Formula, Space group, Case, Method, Remark, Result
"reaction 5 Mo(CO)6(g) + 3 SiH4(g) -> Mo5Si3(s) + 30 CO(g) + 6 H2(g), per formula unit of Mo5Si3", -, -, r²SCAN+rVV10//rev-vdW-DF2, "this method missed its lab check, putting depositions too far uphill", "reaction energy without zero-point or thermal corrections 22.47 eV; thermodynamic driving force as ΔG of reaction at 200 °C, each gas at 1 bar 2.14 eV; thermodynamic driving force as ΔG of reaction at 300 °C, each gas at 1 bar -1.71 eV; thermodynamic driving force as ΔG of reaction at 400 °C, each gas at 1 bar -5.53 eV"
4H-carborundum, No. 186, "F at the C position paired with vanadium at the Si position, 4H polytype, charge -1, spin 3/2, on the hexagonal site of Si and the quasi-cubic site of C, about Cs symmetry, nucleus: C with 3 Si at 1.84 to 1.85 Å and 1 V at 2.13 Å, 2.13 Å from the atom with the most spin, mean of 2 alike", DD-PBE0 on HSE06 geometries, -, isotropic ¹³C hyperfine coupling constant -8.36 MHz; ¹³C anisotropic hyperfine parameter b (A∥ = a + 2b) -0.38 MHz; N↑ − N↓ in the atom's Voronoi cell 0.008 electrons
the reaction Si2H6* → SiH3SiH2* + H* on Ru/Si-terminated CsCl-type RuSi(110) precovered with 13.4 O per nm², -, 0.97 nm² cell, r²SCAN+rVV10//rev-vdW-DF2, the same calculation in rev-vdW-DF2 missed its lab check on clean surfaces' barriers; the layer has a lower arrangement that the search missed; the saddle has no imaginary mode on a rigid slab; the surface itself rearranges; may include a further rebuilding of the surface; DFT didn't follow the whole path; it binds differently on the clean surface, "ΔEa,app (covered − clean), with gas-phase reference states 2.22 eV"
"Si(111), with one H on each top Si atom", -, "etch step (*Si)3SiBr + HCl(g) → (*Si)2SiBrCl + *SiH (HCl breaking the Si-Si back bond), 1.15 nm² cell", rev-vdW-DF2//r²SCAN+rVV10, not checked against measurements, "E_ads of the reactant (negative if bound) -0.20 eV; ΔE_rxn (separated reactants → product, best site found) 0.34 eV"
0°-aligned GeI2 van der Waals bilayer with no lateral offset (AbC AbC), -, "sites lettered from the bottom, anions in capitals", optB86b-vdW, not checked against measurements, VBM relative to the vacuum level above -5.911 eV; vacuum-aligned CBM (top-side vacuum reference) -3.859 eV
amorphous oxide with a metal composition of In:Ga:Zn = 3:2:1, -, "O atom (bonded to 1 In and 2 Ga at 1.83 to 2.27 Å), defect-free, quenched sample 4", r2SCAN, such values missed their lab check; a learned potential made the glass, ¹⁷O quadrupolar coupling constant C_Q -5.61 MHz; quadrupole asymmetry parameter η 0.69
"GaAs(110), with one OH on each top Ga and one H on each top As", -, "surface O atom (bonded to Ga, and to W of the adsorbate; 0.1 Å below the adsorbate-free surface's top heavy atom) beside the adsorbed product of the step O-H* + WF6 → O-WF5* + HF, coverage 0.74 per nm²", PBEsol ΔSCF on r²SCAN+rVV10 geometries, "its lab check passed, but had no case like this; the surface is metastable, as it has a lower form; the product may have lower forms; less sure, as electrons probably drifted into a level that the hole pulls down", "O 1s BE (vs. E_vac of the adsorbate-free surface, one-point calibration to experiment) 536.44 eV"
single Rh adatom on Co_1ML/Rh(111) (pseudomorphic), -, -, r²SCAN+rVV10, not checked against measurements; it's partly embedded in the top layer; the added element's arrangement is assumed, lowest hopping diffusion barrier 0.176 eV
germanium, -, "B-S pair (BGe–SGe), at the measured lattice, charge +1, atom: Ge with 1 S at 2.43 Å and 3 Ge at 2.45 to 2.47 Å, 2.4 Å from the defect", r²SCAN ΔSCF, such values missed their lab check; one k-point can split like atoms by about 0.3 eV, Ge 2p initial-state CLS vs. defect-free bulk 0.75 eV
"aqueous conversion of [MoO2(C7H4O3)(OH)(H2O)]⁻ (distorted octahedral, singlet, ligand bound by 1 carboxyl O and 1 phenolic O) to [MoO2(C7H4O3)(OH)]⁻ (trigonal bipyramidal, singlet, ligand bound by 1 carboxyl O and 1 phenolic O)", -, "balanced by liquid water; ligand, in any protonation state: salicylate", PBE0-D3(BJ)/SMD//B3LYP-D4 with no outer waters, not checked against measurements, standard ΔG at 25 °C -8.6 kJ/mol
reaction 3 Ni(s) + O3(g) → 3 NiO(s), -, -, RPBE//rev-vdW-DF2, not checked against measurements, "reaction energy without zero-point or thermal corrections -4.60 eV; thermodynamic driving force as ΔG of reaction at 200 °C, each gas at 1 bar -3.66 eV; thermodynamic driving force as ΔG of reaction at 300 °C, each gas at 1 bar -3.48 eV; thermodynamic driving force as ΔG of reaction at 400 °C, each gas at 1 bar -3.29 eV"
Ge dangling bond back-bonded to three Ge atoms near the GeO2/Ge(110) interface, -, "0.9 Å into the Ge from interface 1, total charge 0, reaction: Ge• + H2 → Ge-H + H", RPBE, "one path at one site in one model; the released atom ends up bonded, not free; may include a change elsewhere in the stack; not checked against measurements", ΔEIS vs. DB⁰ + H2(g) 0.31 eV; apparent activation energy relative to the separated neutral dangling bond and gas-phase H2 1.03 eV; ΔEFS vs. DB⁰ + H2(g) 0.66 eV